With rVV10, we obtain for monoclinic MoTa₂S₅Se (No. 8) a near-Fermi-level density of states (DOS, window half-width ≈ 0.2 eV) of 0.654 states/eV per atom, a VRH shear modulus G of 30.72 GPa, a Young's modulus (Voigt–Reuss–Hill average) of 77.37 GPa and a ν (Hill average) of 0.260.
With DFT (PBEsol), we obtain for hexagonal Sc₄ZnC₂Bi (No. 187) a near-Fermi-level density of states (DOS, window half-width ≈ 0.2 eV) of 0.673 states/eV per atom, a VRH shear modulus G of 43.81 GPa, a Young's modulus (Voigt–Reuss–Hill average) of 112.6 GPa, an elastic stiffness constant C11 of 185.2 GPa, an elastic stiffness constant C12 of 63.74 GPa and an elastic stiffness constant C13 of 44.51 GPa.
With DFT-LDA, we obtain for the (100) facet of tetragonal CoRh₂Sb (No. 139) (d_slab = 3.9 Å) a near-Fermi-level density of states (DOS, window half-width ≈ 0.2 eV) of 1.643 states/eV per atom, a spin polarization near the Fermi level of -48.18 % and a largest local magnetic moment (spin contribution) of 1.768 Bohr magnetons.
Calculations on the (112̄0) facet of rhombohedral Al₃CuCo (No. 160) (d_slab = 8.2 Å) with r2SCAN meta-GGA yield a near-Fermi-level density of states (DOS, window half-width ≈ 0.2 eV) of 0.420 states/eV per atom, a spin polarization near the Fermi level of -24.14 % and a largest local magnetic moment (spin contribution) of 1.852 Bohr magnetons.
With vdW-DF-cx, we obtain for a (001) film of NiSi (about 8 Å thick, with Ti for the outermost Ni) a near-Fermi-level density of states (DOS, window half-width ≈ 0.2 eV) of 0.698 states/eV per atom.
With BEEF-vdW, we obtain for the (001) facet of orthorhombic Al₂AuMg₈ (No. 71) (d_slab = 7.1 Å) (remark: doubtful) a near-Fermi-level density of states (DOS, window half-width ≈ 0.2 eV) of 0.553 states/eV per atom.
Calculations on the (100) facet of tetragonal Ru₂CaC₂ (No. 139) (d_slab = 7.5 Å) with HSE06 hybrid DFT yield a near-Fermi-level density of states (DOS, window half-width ≈ 0.2 eV) of 0.177 states/eV per atom.
With DFT-LDA, we obtain for YSc2S3 (P-3m1) a near-Fermi-level density of states (DOS, window half-width ≈ 0.2 eV) of 0.484 states/eV per atom.